| crystal | system | functional | remark | result |
|---|---|---|---|---|
| exchange reaction Nb(CH3)3Cl2(g) + AlH3(g) → NbH(CH3)3Cl(g) + AlH2Cl(g) | - | PW6B95-D3(BJ)//ωB97X-D3(BJ) | not checked against measurements | 298 K reaction enthalpy 5.0 kJ/mol |
| gas-phase reaction Zn(C2H5)I → ZnI + C2H5 | - | r2SCAN+rVV10//PBE0-D3(BJ) | not checked against measurements | ΔH_298K of reaction 254.8 kJ/mol |
| the gas-phase protolysis HfF4 + CH3OH → Hf(CH3O)F3 + HF | - | r2SCAN-D4//ωB97X-D3(BJ) | the same calculation in ωB97M-V missed its lab check on transition metals' reaction enthalpies | 298 K reaction enthalpy 33.6 kJ/mol |
| gas-phase reaction AlH2I → AlH + HI | - | r2SCAN-D4//PBE0-D3(BJ) | not checked against measurements | ΔH_298K for the reaction 283.8 kJ/mol |
| gas-phase reaction SiH4 → SiH3 + H | - | r2SCAN-D4//PBE0-D3(BJ) | not checked against measurements | ΔH_298K of reaction 366.0 kJ/mol |
| oxidative addition reaction Co(CO)2(NO) + HCl → CoHCl(CO)2(NO) in the gas phase | - | PBE0-D3(BJ)//ωB97X-D3(BJ) | the same calculation in ωB97M-V missed its lab check on transition metals' reaction enthalpies; spin-contaminated; the path may end in a higher isomer of the product | 298 K reaction enthalpy -11.1 kJ/mol |
| gas-phase oxidative addition of NH3 to Ir(Me-amd)(CO) to give IrH(Me-amd)(NH2)(CO) | Me-amd: N,N'-dimethylacetamidinate | PBE0-D3(BJ)//ωB97X-D3(BJ) | the same calculation in ωB97M-V missed its lab check on transition metals' reaction enthalpies | 298 K reaction enthalpy -128.4 kJ/mol |
| gas-phase reaction Ir(CH2CHCH2)(CO)3 → Ir(CO)3 + CH2CHCH2 | - | r2SCAN-D4//PBE0-D3(BJ) | not checked against measurements | ΔH_298K of reaction 245.5 kJ/mol |
| the gas-phase reaction CH3C(CH3)2CH3 → CH3C(CH2)(CH3)CH3 + H | - | PBE0-D3(BJ) | not checked against measurements | ΔH_298K of reaction 413.7 kJ/mol; molar reaction entropy at 298 K, 1 bar 149 J/(mol K) |
| the gas-phase reaction WCl5 + cyclo[NHSiH2NHSiH2] → W(NHSiH2NHSiH2Cl)Cl4 | second reactant: a molecular model of a silazane ring of two Si; surface modeled: silicon nitride | r2SCAN-D4//ωB97X-D3(BJ) | not checked against measurements; a structure keeps a stray imaginary mode; strong spin-orbit coupling is left out | 298 K reaction enthalpy -156.9 kJ/mol |
| gas-phase conversion of Rh(CH2CHCH2)(CO)2 to Rh(HCOO)(CO)2 via protonolysis by HCOOH with release of CH3CHCH2 | - | CCSD(T)//ωB97X-D3(BJ) | the same calculation in ωB97M-V missed its lab check on transition metals' reaction enthalpies | 298 K reaction enthalpy -1.8 kJ/mol |
| gas-phase reaction Zr(iBu)Cl3 → ZrHCl3 + Me2C=CH2 | - | CCSD(T)//PBE0-D3(BJ) | not checked against measurements | ΔH_298K for the reaction 126.1 kJ/mol |
| gas-phase reaction SiF3I → SiF3 + I | - | r2SCAN-D4//PBE0-D3(BJ) | - | ΔH_298K of reaction 316.5 kJ/mol |
| the gas-phase reaction Zn(OMe)2 + NH3 → Zn(NH2)(OMe) + MeOH | - | r2SCAN-D4//PBE0-D3(BJ) | not checked against measurements | ΔH_298K for the reaction 12.8 kJ/mol |
| the gas-phase reaction MoHBr4 → MoBr3 + HBr | - | ωB97M(2)//PBE0-D3(BJ) | not checked against measurements | ΔH_298K for the reaction 64.7 kJ/mol |
| gas-phase conversion of WCl5 to W(HCOO)Cl4 via protonolysis by HCOOH with release of HCl | - | PBE0-D3(BJ)//ωB97X-D3(BJ) | the same calculation in ωB97M-V missed its lab check on transition metals' reaction enthalpies; strong spin-orbit coupling is left out | 298 K reaction enthalpy -12.9 kJ/mol |
| gas-phase reaction BEt3 → BHEt2 + C2H4 | - | PBE0-D3(BJ) | not checked against measurements | ΔH_298K for the reaction 152.4 kJ/mol; ΔS of reaction at T = 298 K and p = 1 bar 170 J/(mol K) |
| gas-phase reaction Rh(MeCp)(C2H4)2 + H2 → RhH(C2H4)2 + MeCpH | - | r2SCAN-D4//PBE0-D3(BJ) | not checked against measurements | ΔH_298K for the reaction 167.7 kJ/mol |
| gas-phase reaction CH3NCHC(CH2)OH → CH2C(OH)CHN + CH3 | - | ωB97M-V//PBE0-D3(BJ) | - | ΔH_298K of reaction 335.6 kJ/mol |
| gas-phase oxidative addition Ru(PhEt) + CH3CH2I → Ru(C2H5)(PhEt)I | PhEt: ethylbenzene | ωB97M-V//ωB97X-D3(BJ) (ωB97X-V for some structures) | this method missed its lab check on transition metals' reaction enthalpies | 298 K reaction enthalpy -299.5 kJ/mol; reaction free energy ΔG at 100 °C and 1 bar -221.3 kJ/mol; reaction free energy ΔG at 200 °C and 1 bar -199.9 kJ/mol; reaction free energy ΔG at 300 °C and 1 bar -178.6 kJ/mol; reaction free energy ΔG at 400 °C and 1 bar -157.5 kJ/mol |
| gas-phase reaction MoCl5 + SiH(NH2)3 → MoHCl4 + SiCl(NH2)3 | second reactant: a molecular model of a hydride on nitride; surface modeled: silicon nitride | CCSD(T)//ωB97X-D3(BJ) | not checked against measurements | 298 K reaction enthalpy -58.5 kJ/mol |
| the gas-phase reaction Al(CH3CH(CH3)O)(CH3)2 + Si(NH2)4 → Al(NHSi(NH2)3)(CH3CH(CH3)O)(CH3) + CH4 | second reactant: a molecular model of an amino group; surface modeled: silicon nitride | PW6B95-D3(BJ)//ωB97X-D3(BJ) | not checked against measurements; the new group bends back onto the metal, which a surface may not allow | 298 K reaction enthalpy -164.8 kJ/mol |
| gas-phase reaction Nb(OEt)5 → Nb(OH)(OEt)4 + C2H4 | - | ωB97M(2)//PBE0-D3(BJ) | not checked against measurements | ΔH_298K for the reaction 64.2 kJ/mol |
| gas-phase reaction Pt(iPr-amd)2 + H2O → Pt(OH)(iPr-amd) + HiPr-amd | iPr-amd: N,N'-diisopropylacetamidinato | ωB97M-V//PBE0-D3(BJ) | not checked against measurements | ΔH_298K for the reaction 133.8 kJ/mol; Gibbs free energy of reaction at 298 K and 1 bar 112 kJ/mol; Gibbs free energy of reaction at 500 K and 1 bar 98 kJ/mol; Gibbs free energy of reaction at 700 K and 1 bar 84 kJ/mol |